Computed values

- a-SiCN:H with 39 at.% H (modeled as Si₃₆N₂₂C₂₈H₅₄), reaction Si-CH3 + H2O → Si-OH + CH4 of one molecule with one Si-CH3 bond, at one 1.87 Å bond picked as typical, with the attacked Si bonded to 1 H and 3 C, and the leaving C to 3 H and 1 Si at angles of 105°, 113° and 114° to the bond, with the molecule beside it, before it reacts: r²SCAN+rVV10 (remark: the glass is a bond-switching model) attacked-Si Bader charge 2.74 e, QTAIM charge of the leaving C atom -0.72 e, Bader charge of the oxygen from the molecule -1.26 e, Bader charge on the transferred H atom 0.61 e
- low-k organosilicate glass (SiCOH) with a 2:3 CH3:Si ratio (Si₂₇C₁₈O₄₅H₅₄ supercell), reaction Si-CH3 + HCl → Si-Cl + CH4 of one molecule with one Si-CH3 bond, product of attack on Si bonded to 3 O and 1 C, at one 1.84 Å bond chosen for a low-energy TS, the leaving C linked to 3 H and 1 Si with angles of 109°, 112° and 112° to that bond: r²SCAN+rVV10 (remark: the glass is a bond-switching model) attacked-Si Bader charge 3.20 e, Bader charge of the chlorine from the molecule -0.77 e
- Si₄₀C₄₄H₆₀ model of a-SiC:H at 42 at% H, reaction Si-C + H2 → Si-H + H-C of one molecule with one Si-C bond, at one 1.97 Å bond picked for a low transition state, with the attacked Si bonded to 3 C and 1 Si, and the leaving C to 2 H and 2 Si at angles of 103°, 110° and 130° to the bond, with the molecule beside it, before it reacts: r²SCAN+rVV10 (remark: the glass is a bond-switching model) attacked-Si Bader charge 2.32 e, QTAIM charge of the leaving C atom -1.34 e, net atomic charge of the molecule's attacking H from Bader analysis -0.05 e, Bader charge on the transferred H atom 0.02 e